Simulation summary

compound; system; functional; remark; Hf 4f core-level shift (CLS) referenced to the same atom in the defect-free cell [eV]
Hf0.5Zr0.5O2 (orthorhombic, (100) orientation) on SiO2 (amorphous); "Hf atom (bonded to 6 O at 2.04 to 2.21 Å; 2.1 Å from the defect's centre; 4.0 Å into the orthorhombic Hf0.5Zr0.5O2 from the interface) at an O vacancy (charge 0; 4.5 Å into the orthorhombic Hf0.5Zr0.5O2 from the interface) in a stack"; HSE06 ΔSCF; "atoms' shifts narrowly missed their lab check; one small model of the interface; the alloy is an ordered stand-in; the frozen core made Hf's shifts 21% too large in test molecules"; -0.58